According to rMS-RPBEl, a (1 0 0) slab of tetragonal CaNi<sub>4</sub>Sb<sub>2</sub> in P4<sub>2</sub>/mnm (11.3 Å thin film) (remark: doubtful: it includes the strain energy of another functional's geometry) has a surface energy of 0.77 J/m2.
At the DD-PBE0 level, elpasolite Rb2NaAlF6 in Fm-3m shows a theoretical widest gap near the Fermi level of 12.93 eV and a theoretical gap between filled and empty levels of 12.93 eV.
At the hybrid DFT (HSE06) level, In substituting for Si in Al2SiO5 in Pnnm (1 in 4) shows a lattice constant a of 7.821 Å, a lattice constant b of 8.210 Å, a lattice constant c of 5.648 Å, a mean distance from the doped site to its 4 nearest neighbours of 1.984 Å and a change in volume per atom of 6.071 %.
At the r²SCAN+rVV10 level, Au substituting for Mo in alpha-MoO3 in Pnma (12.5% Au) shows a lattice constant a of 13.72 Å, a lattice constant b of 3.738 Å, a lattice constant c of 3.832 Å, a mean distance from the doped site to its 4 nearest neighbours of 1.953 Å and a change in volume per atom of -0.661 %.